According to r2SCAN, Ta4AgY11O28(0 1 1) in P2 (remark: may be polar) has an E_surf of 1.15 J/m^2.
At the r2SCAN+rVV10 level, GaS in P42/m shows a ρ of 2.50 g cm⁻³, an E_hull (compound itself excluded from the hull) of 45 meV atom⁻¹ and a cohesive energy per atom of 3.78 eV/atom. Measurements on GaS (P63/mmc) find a density of 3.86 g/cm³ (298 K).
At the r2SCAN level, tetragonal Cu3YBa2O6 shows a ρ of 6.13 g cm⁻³, an E_hull (compound itself excluded from the hull) of -14 meV atom⁻¹ and a cohesive energy per atom of 5.21 eV/atom. When Cu3YBa2O6 (P4/mmm) is measured, the density is 6.19 g/cm³ (tetragonal oxygen-defect perovskite, single crystal, X-ray density from cell, single-crystal X-ray diffraction).
According to r2SCAN, Tl7Pd29 in Pmm2 has a ρ of 12.86 g cm⁻³, an E_hull (compound itself excluded from the hull) of 28 meV atom⁻¹, a cohesive energy per atom of 3.87 eV/atom and a DOS(E_F) of 0.79 per eV per atom.